Calculated properties

With LDA, we obtain for Sn5GeSi4 in Imm2 (remark: doubtful) an electron effective mass of 0.25 mₑ.
Calculations on CsRbLi2S2 in P4mm, #99 with SG4 yield an electron effective mass of 0.32 mₑ.
Calculations on Li2ZnThTe4 in P2/m, #10 with HSE06 yield an electron effective mass of 0.39 mₑ.
With LDA, we obtain for MgSc2O4 in Cmcm, #63 an electron effective mass of 1.13 mₑ.
With BLYP, we obtain for SrAl2O4 in Fd-3m an electron effective mass of 0.36 mₑ.
With HSE06, we obtain for ordered Ta0.5Nb0.5N in Pmm2, #25 an electron effective mass of 0.46 mₑ.
With r2SCAN, we obtain for Be3Zn2S5 in R3m, #160 an electron effective mass of 0.40 mₑ.
With PBEsol, we obtain for ScGaAl2N4 in Cm, #8 an electron effective mass of 0.29 mₑ.
With AM05, we obtain for Li2SnGeSe2S2 in Fmm2, #42 an electron effective mass of 0.32 mₑ.
With r2SCAN+D3(BJ), we obtain for HgI2Cl in P1 an electron effective mass of 0.88 mₑ.
With BEEF-vdW, we obtain for CaYAuTe3 in Cmcm, #63 an electron effective mass of 0.57 mₑ.
With r2SCAN+D3(BJ), we obtain for ScAsS4 in P-1, #2 an electron effective mass of 1.00 mₑ.
With r2SCAN+D3(BJ), we obtain for KLi2SbS4 in I-42m, #121 an electron effective mass of 0.67 mₑ.
With vdW-DF-cx, we obtain for Al3P2As in I-4m2, #119 (remark: doubtful) an electron effective mass of 0.33 mₑ.
With BEEF-vdW, we obtain for K2GaO2F in P-3m1 an electron effective mass of 0.42 mₑ.
With r2SCAN, we obtain for Ba4YLu3O10 in C2, #5 an electron effective mass of 0.53 mₑ.
Calculations on SiGeSe4O12 in P-1, #2 with r2SCAN+D3(BJ) (remark: doubtful) yield an electron effective mass of 1.32 mₑ.
Calculations on InAlN2 in P3m1 (+1% uniaxial strain along [0001]) with LAK yield an electron effective mass of 0.19 mₑ.
With LDA, we obtain for Tl2AsF5 in I4mm, #107 an electron effective mass of 0.56 mₑ.
Calculations on calcium thioaluminate (CaAl2S4) in I422, #97 with LDA (remark: doubtful) yield an electron effective mass of 0.52 mₑ.
With r2SCAN+D3(BJ), we obtain for KTlO in R-3m, #166 an electron effective mass of 0.31 mₑ.
Calculations on GeHfO3 in R3m, #160 with r2SCAN yield an electron effective mass of 0.65 mₑ.
With PBEsol, we obtain for HgGaAlTeS2Se in P1, #1 an electron effective mass of 0.16 mₑ.
With r2SCAN, we obtain for LaAuSe2 in Pnnm, #58 an electron effective mass of 0.41 mₑ.